B3PW91 predicts that BiAsTe (Pnma) has a calculated energy band gap of 0.91 eV.
HSE06 gives Sr2YBiO2Te3 (Cm) ((001) biaxial strain, ε = -1.2%) a length of lattice vector a of 14.16 Å, a b-axis lattice constant of 4.229 Å, a lattice constant c of 9.678 Å, a density ρ of 5.957 g/cm^3, an average distance from each atom to its closest neighbor of 2.488 Å and a minimum distance from Y to its nearest neighbors of 2.030 Å.